With GGA-PBEsol, we obtain for the (10-10) surface of TaN in P-62m (16.4 Å film) an average nearest-neighbour interatomic distance of 2.073 angstrom, a z$_{max}$ − z$_{min}$ of the slab's atomic positions of 14.59 angstrom and a shortest nearest-neighbor distance of 2.033 angstrom.
With GGA-PBE, we obtain for a neutral silicon vacancy in monoclinic ordered TiSi$_{0.5}$Ge$_{0.5}$ in P2/m, #10 (24-atom supercell, referenced to the pure elements) a defect formation energy of 2.0 eV.